Simulation summary

When the barium iron oxide Ba₂FeO₄ (I4/mmm) is calculated with DFT (r2SCAN) (remark: the magnetic order is undecided), the magnetic moment is 0.56 Bohr magnetons per atom.